DFT results

| Crystal | Symmetry | Case | Theory | Remark | Result | experimental value |
|---|---|---|---|---|---|---|
| GeTeSe | P1 | - | r2SCAN+rVV10 | - | calculated band-gap energy 0.4 eV | - |
| InGaZnO4 | P2/m | Al on Ga's site next to a vacancy of In, an ordered alloy | PBE0 | Al_Ga–v_In can rearrange into a lower defect | association energy for Al_Ga (q = 0) + V_In (q = -3) -> (Al_Ga-V_In) (q = -3) (energy released on pairing) -0.02 eV | - |
| orthorhombic SrCaSn | Pnma | (0 0 1) facet, outermost layer Sr, subsurface Sn | r2SCAN | - | outward relaxation of surface Sr atoms relative to the slab center -0.17 Å | - |
| trigonal Zn2SeS | P3m1 | (10-10) facet, outermost layer ZnSe, subsurface ZnS, from the bulk band edges | HSE06 | - | conduction band minimum below the vacuum level 3.8 eV | - |
| Sr3B6O11F2 | P21 | O vacancy, site 2a at 0.31 0.02 0.69, in the growth that favours it most | r2SCAN with HSE06 band edges | further charges may be stable | defect formation energy E^f for a mid-gap Fermi level 1.77 eV | - |
| hexagonal Ba4Nb2O9 | P63/m | (10-10) facet, outermost layer 2 Ba (out of Ba2Nb2), subsurface 2 O, O, O, 2 Nb (out of Ba2Nb2) and 2 O, from the bulk band edges | HSE06 | - | conduction band minimum below the vacuum level -0.4 eV | - |
| orthorhombic HgZn3S4 | Pmn21 | (1 1 0) facet, outermost layer HgS, subsurface ZnS | r2SCAN | - | outward relaxation of surface S atoms relative to the slab center 0.06 Å; outward relaxation of surface Hg atoms relative to the slab center -0.39 Å | - |
| La5Rh4 | Pnma | (001) surface, ending in 2 La over 2 La and Rh | r2SCAN | - | direction-averaged surface stress (tensile positive) 1.5 N/m | - |
| wurtzite beryllium monoxide | - | interstitial Na diffusion, q = +1 | r2SCAN | this method missed its lab check | migration barrier in the (0 0 1) plane 0.63 eV | - |
| quartz-type germanium(IV) oxide | - | complex of a Ge vacancy and a Hf-for-Ge substitution | r2SCAN | v_Ge can rearrange into a lower defect | association energy for Hf_Ge (q = 0) + V_Ge (q = 0) -> (Hf_Ge-V_Ge) (q = 0) (energy released on pairing) 2.01 eV; association energy for Hf_Ge (q = 0) + V_Ge (q = -1) -> (Hf_Ge-V_Ge) (q = -1) (energy released on pairing) 2.67 eV | - |
| C40 tantalum disilicide | - | Sb at infinite dilution | r2SCAN | it replaces Si; with a chemical potential of -0.22 eV for the replaced atom | heat of solution ΔH_sol from the pure element 1.71 eV | - |
| matsubaraite (Sr4Ti5Si4O22) | C2/m | (2 0 -1) facet, outermost layer a half layer of Ti, subsurface 2 O | r2SCAN | - | E − E_VBM of occupied surface states 0.27 eV; direction-averaged surface stress (tensile positive) 1.0 N/m | - |
| cubic TiFeIrAl | F-43m | Ir vacancy, optimal growth conditions for forming the defect | r2SCAN with HSE06 band edges | - | formation energy at the VBM for charge state 0 3.06 eV; formation energy at the VBM for charge state -1 3.06 eV; formation energy at the VBM for charge state -2 3.08 eV; formation energy at the VBM for charge state -3 3.11 eV | - |
| rhombohedral YOF | R-3m | (01-12) surface, ending in OF over Y, from the bulk band edges | r2SCAN | - | VBM depth below vacuum 6.8 eV | - |
| orthorhombic SrMgO2 | Pnma | (1 0 0) facet, outermost layer Mg (out of SrMg), subsurface a half layer of O, Sr (out of SrMg), O, O, SrMg, 2 O, SrMg and O | r2SCAN | - | surface formation energy 1.2 J/m² | - |
| orthorhombic potassium tetrahydrogallate | Pnma | native H interstitial | r2SCAN with HSE06 band edges | - | charge-state transition level (1+/0) referenced to the VBM 3.52 eV; charge-state transition level (1+/0) under the CBM 2.72 eV | - |
| chalcopyrite AISe | I-42d | V_Ag migration, ion charge: 1, path: the easiest | r2SCAN+rVV10 on a learned potential's paths | - | E_mig 0.53 eV | - |
| polar orthorhombic hafnium(IV) oxide | Pca21 | F-for-O substitution | HSE06 | - | charge-state transition level (1+/1-) referenced to the VBM 5.52 eV; charge-state transition level (1+/1-) under the CBM 0.57 eV | - |
| orthorhombic Rb2Li14Pb3O14 | Immm | Al-for-Pb substitution, on the 2c site with fractional coordinates (0.5, 0.5, 0) | HSE06 | - | charge-state transition level (0/1-) referenced to the VBM 1.10 eV; charge-state transition level (0/1-) under the CBM 2.33 eV | - |
| triclinic CaSi2O5 | - | native Ca interstitial | r2SCAN with HSE06 band edges | further charges may be stable | charge-state transition level (2+/1+) referenced to the VBM 4.81 eV; charge-state transition level (2+/1+) under the CBM 2.13 eV; charge-state transition level (1+/0) referenced to the VBM 5.14 eV; charge-state transition level (1+/0) under the CBM 1.79 eV | - |
| tetragonal Cu4TiS4 | I-42m | - | r2SCAN | - | ΔE_f -0.7 eV atom⁻¹ | - |
| orthorhombic calcium hafnium sulfide | Pnma | S vacancy, 4c position, (x, y, z) = (0.47, 0.25, 0.62), growth chemical potentials minimizing the defect's E_form | r2SCAN with HSE06 band edges | further charges may be stable | formation energy at the VBM for charge state +2 -1.79 eV; formation energy at the VBM for charge state +1 0.33 eV | - |
| Ba2SbTeSe5 | Cmc21 | (001) surface, ending in Se over Te | r2SCAN+rVV10 | - | electron work function 5.1 eV | - |
| triclinic WO3 | P-1 | (010) surface, ending in 2 O over W2O4, from the bulk band edges | HSE06 | - | conduction band minimum below the vacuum level 5.9 eV | WO3 (P21/c): electron affinity = 6.4 eV |